{"formula": "gaseous Mo(EtCp)(CO)", "case": "name: carbonyl(ethylcyclopentadienyl)molybdenum", "xc": "PBE0-D3(BJ)//ωB97X-D3(BJ)", "remark": "not checked against measurements", "vertical electron affinity [eV]": 0.60}